Simulation summary

| compound | case | theory | remark | quadrupole coupling eQVzz/h of ⁹¹Zr [MHz] | net spin on the atom (in its Voronoi cell) [electrons] |
|---|---|---|---|---|---|
| m-zirconium oxide | La_Zr–N_O center, charge -1, spin 1/2, on the O site with 4 Zr at a mean 2.21 Å, about C1 symmetry, nucleus: Zr with 6 O at 2.06 to 2.26 Å and 1 N at 2.28 Å, 2.28 Å from the atom with the most spin | PBEsol on HSE06 geometries | this charge is never the stable one | -17.9 | -0.003 |